MACE-MPA-0 (machine-learned potential) gives RhNiCu3Al5 (P4mm) (remark: without LO-TO splitting) a highest optical phonon frequency at Γ of 340 cm-1. PET-OMAD-S (machine-learned potential) predicts that monoclinic Y3Ga2SiGe (Cm, #8) has a lowest ω_opt(Γ) (< 0 if imaginary) of 73.77 cm-1. PET-OMAD-S (machine-learned potential) gives hexagonal BaRh3Cd2 (P6/mmm, #191) a single-crystal elastic constant C44 of 51.58 GPa, a ν_H of 0.301, a v_L (polycrystal) of 4.316 km s⁻¹, a transverse elastic wave velocity in the polycrystal of 2.302 km s⁻¹ and a θ_D from elastic constants of 282.7 K. r2SCAN gives Co4N (Pm-3m) (at 8 GPa) an optical reflectance for 589 nm light of 55.46 %, a refractive index n (λ = 589 nm) of 2.492, an Im(ñ) at 589 nm of 3.191, a refractive index n (λ = 193 nm) of 1.517 and an Im(ñ) at 193 nm of 1.819. SevenNet-l3i5 (machine-learned potential) predicts that monoclinic Pd7Ag4 (C2/m, #12) has a Hill shear modulus of 42.09 GPa, a Hill-averaged Young's modulus of 114.6 GPa, a ν_H of 0.362, a v_L (polycrystal) of 4.210 km s⁻¹, a transverse elastic wave velocity in the polycrystal of 1.959 km s⁻¹ and a θ_D from elastic constants of 259.6 K. MACE-MPA-0 (machine-learned potential) gives orthorhombic MoCu3 (Pmmm, #47) (remark: doubtful: it relaxed to a cell whose proportions differ from the given one's by over 8%) a cell volume per atom of 12.9 Å³ per atom. PBEsol gives tetragonal LiBSe2 (I-42d, #122) (-1% strain applied along the [001] axis) a strong-absorption edge at α = 10 × 10⁴ cm⁻¹ of 3.717 eV, an optical reflectance for 589 nm light of 23.01 %, a refractive index n (λ = 589 nm) of 2.844, an Im(ñ) at 589 nm of 0.000, a refractive index n (λ = 193 nm) of 2.263 and an Im(ñ) at 193 nm of 2.314. PBEsol+SOC predicts that trigonal UBi2O6 (P-3m1, #164) has a cell volume per atom of 13.7 Å³ per atom. PBEsol predicts that Sr2InBi5 (I4/mmm) (started as I4/mmm) has a formation enthalpy of -0.48 eV atom⁻¹. PBEsol gives orthorhombic Ge3Si (Pmma, #51) a formation enthalpy of 0.01 eV atom⁻¹. PBEsol+DMFT predicts that tetragonal PtPd3Ni4 (I4/mmm, #139) ((001) plane strained biaxially by +1.5%) has a maximum long-time d-shell magnetic moment in the paramagnetic phase of 0.508 Bohr magnetons, a maximum equal-time d-shell moment of 1.061 Bohr magnetons and a quasi-particle mass in units of the bare band mass of 2.156. mBJ gives monoclinic BaSr4O5 (C2/m, #12) a calculated band-gap energy of 4.50 eV. MACE-MPA-0 (machine-learned potential) gives tetragonal MnPt2 (I41/amd, #141) a Hill shear modulus of 74.39 GPa, a Hill-averaged Young's modulus of 197.7 GPa, a ν_H of 0.329, a v_L (polycrystal) of 4.259 km s⁻¹, a transverse elastic wave velocity in the polycrystal of 2.150 km s⁻¹ and a θ_D from elastic constants of 289.0 K. BEEF-vdW gives trigonal SnIn4Se7 (P-3m1, #164) a formation enthalpy of -0.47 eV atom⁻¹. PBEsol predicts that Ba2Nb5O9 (P4/mmm) (+3% biaxial strain in the (001) plane) has a DOS within ~0.4 eV of E_F of 0.222 states/eV per atom, a strain energy of 29.76 meV/atom and a mean in-plane stress σ_∥ (positive = tensile) of 11.38 GPa. BEEF-vdW gives YPb2 (Cmcm) a DOS within ~0.2 eV of E_F of 0.597 states/eV per atom.